[PET-OMAD-S (machine-learned potential)] As2GaN3 in P3m1 (remark: without LO-TO splitting): highest phonon wavenumber at q = 0 (without LO–TO splitting) = 811 cm⁻¹
[r²SCAN] SnZn3Se2Te2 in Amm2 (remark: without LO-TO splitting): highest phonon wavenumber at q = 0 (without LO–TO splitting) = 216 cm⁻¹
[GGA-PBEsol] TiPdAl in P-62m (remark: without LO-TO splitting): highest phonon wavenumber at q = 0 (without LO–TO splitting) = 330 cm⁻¹
[HSE] Ru3Pt2Ni in P4/mmm, -0.75% biaxial strain in the (100) plane (remark: without LO-TO splitting): highest phonon wavenumber at q = 0 (without LO–TO splitting) = 272 cm⁻¹
[GGA-PBEsol] Heusler MnIr2Al in Fm-3m (remark: without LO-TO splitting): highest phonon wavenumber at q = 0 (without LO–TO splitting) = 322 cm⁻¹
[r²SCAN] Ba2Ca2As2O in I4/mmm (remark: without LO-TO splitting): highest phonon wavenumber at q = 0 (without LO–TO splitting) = 323 cm⁻¹
[SOGGA] CuTiZr2 in P4/mmm, No. 123 (remark: without LO-TO splitting): highest phonon wavenumber at q = 0 (without LO–TO splitting) = 243 cm⁻¹
[PET-OMAD-S (machine-learned potential)] PtMg3Si3Ge2 in P-62m, No. 189 (remark: without LO-TO splitting): highest phonon wavenumber at q = 0 (without LO–TO splitting) = 310 cm⁻¹
[LDA] SrMg2O3 in P-3m1, No. 164 (remark: without LO-TO splitting): highest phonon wavenumber at q = 0 (without LO–TO splitting) = 597 cm⁻¹
[GAM] ordered Cs0.5Li0.5I in P4/nmm, No. 129, +3% uniaxial strain along [001] (remark: without LO-TO splitting): highest phonon wavenumber at q = 0 (without LO–TO splitting) = 303 cm⁻¹
[r²SCAN] Hf5Co in P4/mmm (remark: without LO-TO splitting): highest phonon wavenumber at q = 0 (without LO–TO splitting) = 164 cm⁻¹
[SevenNet-l3i5 (machine-learned potential)] ZnLiSO4F in C2/c, No. 15 (remark: without LO-TO splitting): highest phonon wavenumber at q = 0 (without LO–TO splitting) = 1076 cm⁻¹
[HSE] PdKRbBr4 in Pmmm, No. 47 (remark: without LO-TO splitting): highest phonon wavenumber at q = 0 (without LO–TO splitting) = 251 cm⁻¹
[PET-MAD-S 1.6 (machine-learned potential)] Ti2Ge in I4/mcm, No. 140, on the lattice of Hf2Ge (remark: without LO-TO splitting): highest phonon wavenumber at q = 0 (without LO–TO splitting) = 255 cm⁻¹
[PET-MAD-S 1.6 (machine-learned potential)] CuFr5O2Te in P4/mmm, No. 123, -3% biaxial strain in the (110) plane, other dimensions held (remark: without LO-TO splitting): highest phonon wavenumber at q = 0 (without LO–TO splitting) = 670 cm⁻¹
[GGA-PBEsol] SnZr3 in Cmcm, No. 63, on the lattice of Ti3Sn (remark: without LO-TO splitting): highest phonon wavenumber at q = 0 (without LO–TO splitting) = 283 cm⁻¹